Calculated properties

Within r2SCAN+rVV10, Cs2PdO2 in Immm is found to have a density ρ of 6.77 g/cm^3, an energy above the convex hull of competing phases of 10 meV per atom and a cohesive energy (E_coh) of 3.47 eV atom⁻¹.

Cs2AuSn2 in I-4 was studied in r2SCAN, where its density ρ equals 4.59 g/cm^3, its energy above the convex hull of competing phases equals 74 meV per atom and its cohesive energy (E_coh) equals 2.61 eV atom⁻¹.

Within r2SCAN, Lu12Ni5Al2 in Imm2 is found to have a density ρ of 9.62 g/cm^3, an energy above the convex hull of competing phases of 60 meV per atom, a cohesive energy (E_coh) of 4.65 eV atom⁻¹ and a N(EF) of 0.60 per eV per atom.

EuP2N4 in I-4 was studied in PBE, where its density ρ equals 4.93 g/cm^3, its energy above the convex hull of competing phases equals -153 meV per atom and its cohesive energy (E_coh) equals 5.02 eV atom⁻¹.

CsMnCrSe2 in I-4m2 was studied in r2SCAN, where its density ρ equals 4.98 g/cm^3, its energy above the convex hull of competing phases equals 23 meV per atom and its cohesive energy (E_coh) equals 3.51 eV atom⁻¹.

BaCaSn in P-62m was studied in PBE, where its density ρ equals 4.26 g/cm^3, its energy above the convex hull of competing phases equals 35 meV per atom, its cohesive energy (E_coh) equals 2.97 eV atom⁻¹ and its N(EF) equals 0.02 per eV per atom.

Within r2SCAN, SrVH2O in I4/mcm is found to have a density ρ of 4.59 g/cm^3, an energy above the convex hull of competing phases of -3 meV per atom and a cohesive energy (E_coh) of 4.20 eV atom⁻¹.

Within PBE, Ag2Te in P-3m1 is found to have a density ρ of 3.08 g/cm^3, an energy above the convex hull of competing phases of 109 meV per atom and a cohesive energy (E_coh) of 2.44 eV atom⁻¹. In the lab, Ag2Te (P21/c) shows a density of 8.32 g/cm³ and a cohesive energy of 2.82 eV per atom (heats of formation).

Within r2SCAN, NaLiOs2O6 in P-62c is found to have a density ρ of 6.84 g/cm^3 and a cohesive energy (E_coh) of 5.03 eV atom⁻¹.

IrSi3BP4 in P1 was studied in PBE, where its density ρ equals 4.80 g/cm^3 and its cohesive energy (E_coh) equals 4.92 eV atom⁻¹.

Y7Te8Br5 in Cm was studied in r2SCAN+rVV10, where its density ρ equals 4.51 g/cm^3, its energy above the convex hull of competing phases equals 66 meV per atom and its cohesive energy (E_coh) equals 4.66 eV atom⁻¹.

Within r2SCAN, MnVSe2 in P-3m1 is found to have a density ρ of 5.71 g/cm^3, an energy above the convex hull of competing phases of 17 meV per atom and a cohesive energy (E_coh) of 4.22 eV atom⁻¹.